Computed values

HSE06 (partly with r²SCAN force constants) + T-matrix and Boltzmann transport gives Be-site Ga in bromellite (BeO) (-1 charge state, 1 × 10²⁰ defects per cm³, excluding scattering by free carriers, isotropic average) (remark: the same calculation in r2SCAN missed its lab check on dopants that give free carriers; the defect's scattering is probably a little low) a lattice thermal conductivity κL at 200 K of 134 W/(m K), a lattice thermal conductivity κL at 400 K of 102 W/(m K) and a lattice thermal conductivity κL at 600 K of 81.0 W/(m K). HSE06 (partly with r²SCAN force constants) + T-matrix and Boltzmann transport predicts that a Mn interstitial defect in 3C-SiC in F-43m, no. 216 (1 × 10^20 defects per cm^3, each with charge +2 and 5 unpaired electrons, no phonon scattering by free carriers) (remark: the same calculation in r2SCAN missed its lab check on dopants that give free carriers; the defect's scattering is probably a little low; leaves out scattering by the defect's spin or reorientation; may not be converged in the phonon mesh) has a lattice thermal conductivity κL at 200 K of 330 W/(m K), a lattice thermal conductivity κL at 400 K of 178 W/(m K) and a lattice thermal conductivity κL at 600 K of 128 W/(m K).